{"compound": "HgNdCsSe3", "space_group": "Cmcm", "system": "K atom occupying a Cs lattice site (KCs), 1 in 6", "method": "GGA-PBEsol", "a [angstrom]": 4.319, "b-axis lattice constant [angstrom]": 15.65, "c lattice constant [angstrom]": 11.12, "average distance from the impurity site to the 10 nearest atoms [angstrom]": 3.736, "relative change in mean atomic volume [%]": -0.954}
{"compound": "C15 Pt2Pu", "system": "Zn atom occupying a Pt lattice site (ZnPt), 1 in 16", "method": "GGA-PBEsol", "a [angstrom]": 7.594, "average distance from the impurity site to the 6 nearest atoms [angstrom]": 2.604, "relative change in mean atomic volume [%]": -0.277}
{"compound": "In2Ni3PdZr2", "space_group": "P-4m2", "system": "Hf atom occupying a Zr lattice site (HfZr), 1 in 8", "method": "r²SCAN", "a [angstrom]": 4.476, "c lattice constant [angstrom]": 6.398, "average distance from the impurity site to the 14 nearest atoms [angstrom]": 2.921, "relative change in mean atomic volume [%]": -0.206}
{"compound": "Ca2ScRh7P3", "space_group": "I-4m2", "system": "La substituting for Ca, 1 in 4", "method": "r²SCAN", "a [angstrom]": 4.018, "c lattice constant [angstrom]": 26.33, "average distance from the impurity site to the 15 nearest atoms [angstrom]": 3.111, "relative change in mean atomic volume [%]": 1.326}
{"compound": "Ta2CN", "space_group": "P-6m2", "system": "S atom occupying a C lattice site (SC), 1 in 8", "method": "r²SCAN", "a [angstrom]": 3.006, "c lattice constant [angstrom]": 11.61, "average distance from the impurity site to the 6 nearest atoms [angstrom]": 2.376, "relative change in mean atomic volume [%]": 2.190}
{"compound": "CuPt8", "space_group": "I4/mmm", "system": "Ni atom occupying a Pt lattice site (NiPt) (next to 2 Cu and 10 Pt), 12.5% Ni", "method": "GGA-PBEsol", "a [angstrom]": 8.132, "c lattice constant [angstrom]": 3.862, "average distance from the impurity site to the 12 nearest atoms [angstrom]": 2.683, "relative change in mean atomic volume [%]": -3.271}
{"compound": "HfSi2C3", "space_group": "Imm2", "method": "r²SCAN", "a [angstrom]": 3.207, "b-axis lattice constant [angstrom]": 9.867, "c lattice constant [angstrom]": 4.557}
{"compound": "Ba2N2At", "space_group": "P-1", "system": "Eu substituting for Ba, 1 in 12", "method": "GGA-PBEsol", "a [angstrom]": 4.392, "b-axis lattice constant [angstrom]": 7.262, "c lattice constant [angstrom]": 8.665, "average distance from the impurity site to the 5 nearest atoms [angstrom]": 2.534, "relative change in mean atomic volume [%]": -1.803}
{"compound": "LaMg4Sr", "space_group": "F-43m", "method": "r²SCAN", "a [angstrom]": 8.939}
{"compound": "AlGa2As3", "space_group": "P3m1", "system": "Be atom occupying an Al lattice site (BeAl) (site 2 of 2), 1 in 6", "method": "r²SCAN", "a [angstrom]": 3.991, "c lattice constant [angstrom]": 19.50, "average distance from the impurity site to the 4 nearest atoms [angstrom]": 2.294, "relative change in mean atomic volume [%]": -1.575}
{"compound": "V2Nb2C3", "space_group": "R3m", "system": "N atom occupying a C lattice site (N_C) (site 1 of 3), 1 in 12", "method": "r²SCAN", "a [angstrom]": 3.049, "c lattice constant [angstrom]": 29.00, "average distance from the impurity site to the 6 nearest atoms [angstrom]": 2.113, "relative change in mean atomic volume [%]": -0.367}
{"compound": "Mg3ScZr2", "space_group": "C2/m", "system": "Ti substituting for Zr (next to 3 Mg, 3 Sc and 6 Zr), 1 in 12", "method": "r²SCAN", "a [angstrom]": 19.95, "b-axis lattice constant [angstrom]": 3.147, "c lattice constant [angstrom]": 10.11, "average distance from the impurity site to the 12 nearest atoms [angstrom]": 3.130, "relative change in mean atomic volume [%]": -0.918}
{"compound": "alpha-PbO2-type tin(IV) oxide", "space_group": "Pbcn", "system": "Mn atom occupying a Sn lattice site (MnSn), 12.5% Mn", "method": "HSE", "a [angstrom]": 4.669, "b-axis lattice constant [angstrom]": 5.681, "c lattice constant [angstrom]": 5.174, "average distance from the impurity site to the 6 nearest atoms [angstrom]": 1.929, "relative change in mean atomic volume [%]": -3.061}
{"compound": "Pd3MgCa2As4", "space_group": "P-4m2", "system": "Au atom occupying a Pd lattice site (AuPd) (4-fold site), 1 in 12", "method": "r²SCAN", "a [angstrom]": 4.261, "c lattice constant [angstrom]": 10.88, "average distance from the impurity site to the 4 nearest atoms [angstrom]": 2.713, "relative change in mean atomic volume [%]": 0.682}
{"compound": "Al5WNbTi", "space_group": "P4/mmm", "system": "Ta atom occupying a W lattice site (TaW), 1 in 4", "method": "r²SCAN", "a [angstrom]": 3.925, "c lattice constant [angstrom]": 8.246, "average distance from the impurity site to the 12 nearest atoms [angstrom]": 2.842, "relative change in mean atomic volume [%]": 0.557}
{"compound": "hexagonal yttrium disilicide", "system": "vanadium atom occupying a Si lattice site, 1 in 24", "method": "r²SCAN", "a [angstrom]": 4.082, "c lattice constant [angstrom]": 3.991, "average distance from the impurity site to the 3 nearest atoms [angstrom]": 2.365, "relative change in mean atomic volume [%]": 0.580}
{"compound": "CaAs2", "space_group": "Pnma", "method": "r²SCAN", "a [angstrom]": 6.955, "b-axis lattice constant [angstrom]": 3.776, "c lattice constant [angstrom]": 10.58, "crystallographic density Dx [g cm⁻³]": 4.542, "average nearest-neighbor distance [angstrom]": 2.698, "shortest interatomic distance [angstrom]": 2.507}
{"compound": "CoTaSi", "space_group": "Pnma", "method": "r²SCAN", "a [angstrom]": 6.180, "b-axis lattice constant [angstrom]": 3.629, "c lattice constant [angstrom]": 6.974}
{"compound": "Zn2PdLaSi", "space_group": "Imm2", "system": "In atom occupying a Si lattice site (InSi), 11.1% In", "method": "r²SCAN", "a [angstrom]": 4.313, "b-axis lattice constant [angstrom]": 4.359, "c lattice constant [angstrom]": 10.16, "average distance from the impurity site to the 5 nearest atoms [angstrom]": 2.696, "relative change in mean atomic volume [%]": 1.528}
{"compound": "RbGaBiH", "space_group": "P3m1", "system": "Se substituting for Bi, 1 in 9", "method": "r²SCAN", "a [angstrom]": 4.526, "c lattice constant [angstrom]": 6.245, "average distance from the impurity site to the 3 nearest atoms [angstrom]": 2.645, "relative change in mean atomic volume [%]": -0.496}
{"compound": "BiAgCaSr", "space_group": "F-43m", "method": "r²SCAN", "a [angstrom]": 7.837}
{"compound": "MgZnSn2As4", "space_group": "I-4", "system": "Ga substituting for Sn (site 1 of 2), 1 in 10", "method": "r²SCAN", "a [angstrom]": 5.946, "c lattice constant [angstrom]": 11.83, "average distance from the impurity site to the 4 nearest atoms [angstrom]": 2.464, "relative change in mean atomic volume [%]": -1.215}
{"compound": "VAg3Se4", "space_group": "P-43m", "method": "r²SCAN", "a [angstrom]": 6.162}
{"compound": "PtTi3Si4", "space_group": "Pm", "method": "r²SCAN", "a [angstrom]": 4.918, "b-axis lattice constant [angstrom]": 3.712, "c lattice constant [angstrom]": 6.456}
{"compound": "iron trichloride", "space_group": "P1", "system": "Mn atom occupying a Fe lattice site (MnFe) (site 1 of 2), 1 in 8", "method": "rVV10", "a [angstrom]": 3.688, "b-axis lattice constant [angstrom]": 6.966, "c lattice constant [angstrom]": 8.883, "average distance from the impurity site to the 4 nearest atoms [angstrom]": 2.282, "relative change in mean atomic volume [%]": -1.155}
{"compound": "Heusler AlCo2Nb", "system": "Ge atom occupying an Al lattice site (GeAl), 1 in 8", "method": "r²SCAN", "a [angstrom]": 5.936, "average distance from the impurity site to the 8 nearest atoms [angstrom]": 2.572, "relative change in mean atomic volume [%]": 0.051}
{"compound": "hcp metallic silver", "system": "Sn on a lattice site (SnAg), 1 in 36", "method": "r²SCAN", "a [angstrom]": 2.912, "c lattice constant [angstrom]": 4.757, "average distance from the impurity site to the 12 nearest atoms [angstrom]": 2.945, "relative change in mean atomic volume [%]": 0.653}
{"compound": "SnHgCu2S2Te2", "space_group": "Fmm2", "system": "Ga atom occupying a Hg lattice site (GaHg), 1 in 4", "method": "r²SCAN", "a [angstrom]": 8.474, "b-axis lattice constant [angstrom]": 8.326, "c lattice constant [angstrom]": 11.52, "average distance from the impurity site to the 4 nearest atoms [angstrom]": 2.479, "relative change in mean atomic volume [%]": -0.947}
{"compound": "hexagonal tricopper phosphide", "method": "r²SCAN", "a [angstrom]": 6.909, "c lattice constant [angstrom]": 7.131, "expt.": "a = 6.954, c = 7.149 Å (hP24)"}
{"compound": "Ir3Cr", "space_group": "Pm-3m", "system": "vanadium atom occupying an Ir lattice site, 1 in 24", "method": "r²SCAN", "a [angstrom]": 3.806, "average distance from the impurity site to the 12 nearest atoms [angstrom]": 2.685, "relative change in mean atomic volume [%]": -0.030}
{"compound": "SnGeBi2Te5", "space_group": "R3m", "method": "r²SCAN+rVV10", "a [angstrom]": 4.324, "c lattice constant [angstrom]": 54.96}
{"compound": "ScSe2", "system": "freestanding sheet", "method": "HSE", "a [angstrom]": 3.876, "b-axis lattice constant [angstrom]": 7.112, "thickness t measured between outermost atomic centres [angstrom]": 3.250}